DFT results

compound & space group & theory & remark & result \\
\hline
HoZnAsO & P4/nmm & r²SCAN & 4f levels left out & calculated band gap 1.57 eV \\
C$_{10}$H$_6$F$_4$I$_2$N$_2$S & P$\bar{1}$, #2 & r2SCAN+rVV10 & - & energy separation between the two highest valence bands 0.22 eV \\